Calculations on V_O near the interfaces of SiO2 on polar-terminated GaN (4.1 Å into the amorphous SiO2 from interface 2, the N face, (000-1), of GaN against SiO2, at a site bonded to 2 Si) with HSE06 (remark: one site in one model; shallow levels aren't counted) yield a charge state with minimum formation energy at the GaN VBM of 2 e and a q(E_F = E_CBM), GaN of 0.00 e.

Calculations on N vacancy close to the GaN(0001)/Al2O3 interface (4.1 Å into the GaN from interface 1, the Ga face, (0001), of GaN against Al2O3, at a site bonded to 4 Ga) with HSE06 (remark: one site in one model; shallow levels aren't counted) yield a charge state with minimum formation energy at the GaN VBM of 3 e and a q(E_F = E_CBM), GaN of -1 e.

With HISS, we obtain for an N dangling bond (backed by two Si) near the interface of Si3N4 on the polar faces of GaN (3.4 Å into the amorphous Si3N4 from interface 2, the N face, (000-1), of GaN against Si3N4) (remark: one site in one model; shallow levels aren't counted; the defect moves or rebonds away from this site) a charge state with minimum formation energy at the GaN VBM of 1 e and a q(E_F = E_CBM), GaN of -1 e.